Simulation summary

When monoclinic Au2CuSn4 in #12 (+1.5% (010) biaxial strain) is calculated with PET-OMat-S (machine-learned potential), the energy difference ΔE with respect to the unstrained lattice is 1.809 meV per atom and the mean in-plane stress σ∥ (positive = tensile) is 0.771 GPa.
When HfS3 in P21/m (+1% uniaxial strain along [010], other dimensions held) is calculated with r2SCAN+D3(BJ), the energy difference ΔE with respect to the unstrained lattice is 0.980 meV per atom and the uniaxial stress (tension positive) is 1.671 GPa.
When tetragonal Fe4IrAl5 in #123 (+0.8% (001) biaxial strain) is calculated with PET-OMat-S (machine-learned potential), the energy difference ΔE with respect to the unstrained lattice is 1.067 meV per atom and the mean in-plane stress σ∥ (positive = tensile) is 1.719 GPa.
When hexagonal ScNiGa in #189 (+3% strain applied along the [1-100] axis) is calculated with GGA-PBEsol (remark: doubtful), the energy difference ΔE with respect to the unstrained lattice is 5.091 meV per atom.
When LaCN2Cl in P21/m (-3.6% biaxial strain in the (001) plane, other dimensions held) is calculated with MACE-MPA-0 (machine-learned potential), the energy difference ΔE with respect to the unstrained lattice is 43.91 meV per atom and the mean in-plane stress σ∥ (positive = tensile) is -13.61 GPa.
When 4H-germanium in #194 (shear strain of +3% between the [0001] and [11-20] directions) is calculated with GFN1-xTB (tight binding), the energy difference ΔE with respect to the unstrained lattice is 1.901 meV per atom and the shear stress σs is 0.842 GPa.
We ran PET-OMat-S (machine-learned potential) on weberite-type La3NbO7 in #62 (-1.2% (100) biaxial strain) and found that its energy difference ΔE with respect to the unstrained lattice is 2.712 meV per atom and its mean in-plane stress σ∥ (positive = tensile) is -2.345 GPa.
When orthorhombic Mn3Zn11 in #71 (-2% (001) biaxial strain) is calculated with r²SCAN (remark: doubtful), the energy difference ΔE with respect to the unstrained lattice is 7.579 meV per atom and the mean in-plane stress σ∥ (positive = tensile) is -4.224 GPa.
We ran MACE-MPA-0 (machine-learned potential) on trigonal ordered Mg0.2Hg0.8S in #156 (-2% strain applied along the [1-100] axis) and found that its energy difference ΔE with respect to the unstrained lattice is 1.344 meV per atom and its uniaxial stress (tension positive) is -0.797 GPa.
When tetragonal MnCu4Hg5 in #123 (-1.2% (001) biaxial strain) is calculated with r²SCAN (remark: doubtful), the energy difference ΔE with respect to the unstrained lattice is 2.185 meV per atom.
We ran GGA-PBEsol on tetragonal magnesium boronitride in #123 (+1.5% biaxial (100) strain at constant perpendicular cell length) and found that its energy difference ΔE with respect to the unstrained lattice is 4.574 meV per atom and its mean in-plane stress σ∥ (positive = tensile) is 4.641 GPa.
We ran EAM (force field) on monoclinic TiWAl6 in #12 (-1% strain applied along the [100] axis) (remark: doubtful: it relaxed to a cell whose proportions differ from the given one's by over 8%) and found that its energy difference ΔE with respect to the unstrained lattice is 0.322 meV per atom and its uniaxial stress (tension positive) is -0.638 GPa.
We ran PET-OMat-S (machine-learned potential) on orthorhombic ordered Hg0.2Zn0.8S0.6Se0.4 in #44 (+2.4% biaxial (100) strain at constant perpendicular cell length) and found that its energy difference ΔE with respect to the unstrained lattice is 10.89 meV per atom and its mean in-plane stress σ∥ (positive = tensile) is 3.022 GPa.
We ran GGA-PBEsol on triclinic Ge6TeSe3S2 in #1 (-3% biaxial (001) strain at constant perpendicular cell length) and found that its energy difference ΔE with respect to the unstrained lattice is 19.60 meV per atom and its mean in-plane stress σ∥ (positive = tensile) is -4.969 GPa.
We ran GGA-PBEsol on hexagonal LuAu2 in #191 (+2.4% strain applied along the [0001] axis) (remark: doubtful) and found that its energy difference ΔE with respect to the unstrained lattice is 4.136 meV per atom.
We ran PET-OMat-S (machine-learned potential) on tetragonal Rb2FeF5 in #123 (-3% strain applied along the [001] axis) and found that its energy difference ΔE with respect to the unstrained lattice is 5.130 meV per atom and its uniaxial stress (tension positive) is -2.712 GPa.
We ran PET-MAD-S 1.6 (machine-learned potential) on tetragonal CuNiO2 in #98 (+3% biaxial (100) strain at constant perpendicular cell length) and found that its energy difference ΔE with respect to the unstrained lattice is 25.34 meV per atom and its mean in-plane stress σ∥ (positive = tensile) is 12.34 GPa.
When tetragonal Hf4Nb4Mo in #139 (-1.2% strain applied along the [100] axis) is calculated with PET-OMAD-S (machine-learned potential), the energy difference ΔE with respect to the unstrained lattice is 0.788 meV per atom and the uniaxial stress (tension positive) is -1.052 GPa.
We ran SevenNet-l3i5 (machine-learned potential) on TiHf2NbO8 in Cm (+2.4% uniaxial strain along [001]) and found that its energy difference ΔE with respect to the unstrained lattice is 4.606 meV per atom and its uniaxial stress (tension positive) is 4.593 GPa.
We ran SOGGA11 on 3R-silver aluminium oxide (uniaxial [1-100] strain of -2.4%, laterally clamped) and found that its energy difference ΔE with respect to the unstrained lattice is 6.813 meV per atom and its uniaxial stress (tension positive) is -7.408 GPa.
We ran MACE-MPA-0 (machine-learned potential) on Cu2CdGeSe2Te2 in C2 (-2.4% biaxial strain in the (010) plane, other dimensions held) and found that its energy difference ΔE with respect to the unstrained lattice is 9.937 meV per atom and its mean in-plane stress σ∥ (positive = tensile) is -2.623 GPa.
When cubic lithium hexahydridoplatinate(IV) in #225 (uniaxial [110] strain of +2%, laterally clamped) is calculated with LDA, the energy difference ΔE with respect to the unstrained lattice is 0.556 meV per atom and the uniaxial stress (tension positive) is 1.483 GPa.
When monoclinic Ga2Al3BAs6 in #8 (+1.2% (010) biaxial strain) is calculated with PET-OMAD-S (machine-learned potential), the energy difference ΔE with respect to the unstrained lattice is 2.897 meV per atom and the mean in-plane stress σ∥ (positive = tensile) is 1.813 GPa.
When orthorhombic ordered Mg0.75Cd0.25F2 in #65 (+3% (100) biaxial strain) is calculated with PET-OMat-S (machine-learned potential), the energy difference ΔE with respect to the unstrained lattice is 12.91 meV per atom and the mean in-plane stress σ∥ (positive = tensile) is 5.166 GPa.
We ran PET-OMAD-S (machine-learned potential) on rock-salt CaO in Fm-3m (-1.2% uniaxial strain along [110]) and found that its energy difference ΔE with respect to the unstrained lattice is 1.140 meV per atom and its uniaxial stress (tension positive) is -2.229 GPa.
When a 2D sheet of WReSeS3 (uniaxial strain of +2% parallel to the shortest primitive vector, no Poisson relaxation) is calculated with PET-OMAD-S (machine-learned potential), the energy difference ΔE with respect to the unstrained lattice is 3.295 meV per atom and the σ2D (uniaxial, tensile positive) is 1.873 N/m.
When tetragonal Ba2Cu4Sn3Bi in #115 (+2% biaxial (100) strain at constant perpendicular cell length) is calculated with r²SCAN, the energy difference ΔE with respect to the unstrained lattice is 7.746 meV per atom and the mean in-plane stress σ∥ (positive = tensile) is 2.419 GPa.
When C8H6S2 in P21/c (-1.5% uniaxial strain along [001]) is calculated with PET-OMat-S+D3(BJ) (machine-learned potential), the energy difference ΔE with respect to the unstrained lattice is 0.055 meV per atom and the uniaxial stress (tension positive) is -0.041 GPa.
We ran SevenNet-l3i5 (machine-learned potential) on rhombohedral V5Al2C3 in #166 (shear strain of +4.5% between the [1-100] and [11-20] directions) and found that its energy difference ΔE with respect to the unstrained lattice is 4.921 meV per atom and its shear stress σs is 3.071 GPa.
We ran GFN1-xTB (tight binding) on alpha-Ti in P63/mmc (+4.5% shear strain between [0001] and [11-20]) and found that its energy difference ΔE with respect to the unstrained lattice is 5.215 meV per atom and its shear stress σs is 2.064 GPa.
We ran r²SCAN on monoclinic Ca2Ti2SnO8 in #12 (-1.5% strain applied along the [001] axis) and found that its energy difference ΔE with respect to the unstrained lattice is 1.779 meV per atom and its uniaxial stress (tension positive) is -2.917 GPa.
We ran rev-vdW-DF2 on orthorhombic stannous sulfide in #44 (-1% strain applied along the [001] axis) and found that its energy difference ΔE with respect to the unstrained lattice is 0.480 meV per atom and its uniaxial stress (tension positive) is -0.604 GPa.